At the DFT-PBEsol level, diffusion of the Sc self-interstitial along the Σ5 (210)[001] symmetric tilt grain boundary in L12 Al3Sc (remark: not checked against measurements; the defect's lowest form includes an antisite, and might come apart) shows a segregation energy from the same defect in bulk Al3Sc (negative if bound) of -3.77 eV.
According to RPBE, diffusion of the Sc self-interstitial along the coincidence interface of Al3Sc(111) with Ti-terminated TiN(111) (domain-matched at 1:4 surface unit cells, 0° twist, TiN carrying strains of -3.4% and -3.4%) (remark: the same calculation in r2SCAN missed its lab check; an idealized interface; the defect's lowest form includes an antisite, and might come apart) has a segregation energy from the same defect in bulk Al3Sc (negative if bound) of -0.48 eV.
According to DFT-PBEsol, diffusion of the Sc self-interstitial along the coincidence interface of Al3Sc(111) with O-terminated α-quartz SiO2(0001) (domain-matched at 3:4 surface unit cells, 30° twist, SiO2 carrying strains of 1.7% and 1.7%) (remark: the same calculation in r2SCAN missed its lab check; an idealized interface; metastable, as the host can rebuild around the defect; the defect's lowest form includes an antisite, and might come apart; a lower structure may exist) has a segregation energy from the same defect in bulk Al3Sc (negative if bound) of -4.58 eV.
According to DFT-PBEsol, diffusion of the Al vacancy along the coincidence interface of Al3Sc(111) with Si-terminated 3C-SiC(111) (domain-matched at 4:13 surface unit cells, 13.9° twist, SiC carrying strains of 4.1% and 4.1%) (remark: the same calculation in r2SCAN missed its lab check; an idealized interface) has a segregation energy from the same defect in bulk Al3Sc (negative if bound) of -0.62 eV.